## SnPbSe2 in Pmn21
rev-vdW-DF2 results
ΔEf: -0.5 eV per atom

## Ti3VO8 in C2/m
DFT-PBEsol results
highest spin moment of any atom: 0.664 Bohr magnetons